Computed values

With r2SCAN, we obtain for triclinic B1 N6 P3 (space group P1) a D_calc of 3.14 g/cm^3, an energy relative to the most stable decomposition products of 60 meV atom⁻¹ and an atomization energy per atom of 5.06 eV per atom.